Computed values

crystal	system	theory	remark	result
interstitial O2 molecule in a-InZnO with In:Zn = 1:5	mean across sites adjacent to voids	DD-PBE0	a learned potential made the glass; not checked against measurements, and a related check on crystals missed; the sites that gave a value needn't be typical	effective correlation energy U 0.66 eV
reaction of H2O with GeH2(OH)(SnH3) in water to give GeH2(OH)2 and SnH4	un-ionized molecules at 1 M in pure water, without explicit solvation	DLPNO-CCSD(T)/CBS//B3LYP-D4 plus ωB97M-V/SMD solvation	checked against only a few measurements	Gibbs free energy of reaction at 25 °C -2.1 kJ mol⁻¹
Si(100)-(2×1):F with one F bonded to each Si of every dimer	band of the Si-F stretch of F bonded to Si (8 modes per cell), supercell cross-section 1.2 nm²	rev-vdW-DF2	not checked against measurements	IIR per cell (E ⊥ surface) 260 km/mol
free-standing (100) slab of polar orthorhombic (Pca21) Hf0.5Zr0.5O2 with 6 cation layers	polar axis c, Hf and Zr in alternate planes, 1×2 cell, bare, doped with 1 La for Hf and 1 interstitial H per 51 Å² cell, dopants in the second cation layer at the face with the lower vacuum level before doping	one-shot HSE06 on r2SCAN+rVV10 orbitals and geometries	not checked against measurements; includes a move of the H to the surface	dopant formation energy with H2O and hexagonal La2O3 as sources and monoclinic HfO2 as sink -0.431 eV per La